DFT results

1. regular Al-Sn bond near the interface of amorphous Al2O3 on SnO(001), 0.7 Å into the SnO from interface 1, total charge 0, reaction: Al-Sn + HF → Al-F + H-Sn: RPBE (remark: one path at one site in one model; may include a change elsewhere in the stack; the end differs between HSE06 and r2SCAN; not checked against measurements) energy of the final state relative to the neutral site alone and HF in the gas 0.71 eV
2. reaction Ti(CH3)2Cp2* → Ti(CH2)(CH3)Cp2* + H* on Si-terminated C54-TiSi2(111) precovered with 8.8 Si per nm², slab area 1.82 × 10⁻¹⁴ cm² per cell: rev-vdW-DF2 (remark: this method missed its lab check on clean surfaces' barriers; a pose with a barely broken bond is lower; an adsorbed state may be short-lived; the search may have missed a lower arrangement of the layer; only an estimate, as no saddle converged) activation barrier from the adsorbed reactant 0.60 eV